DFT results

formula; space group; case; theory; bulk modulus K [GPa]
MgY₂Zn₂Cd₂; P-1, #2; P-1 site ordering, fraction of unlike pairs = 43%; PET-OMat-S (machine-learned potential); 56